1. orthorhombic InPd2Ni2Gd in Imm2, #44: AM05+U (remark: doubtful: it includes the strain energy of another functional's geometry) formation energy referenced to the F-43m phases of GdNi4In and GdPd4In 0.450 meV/atom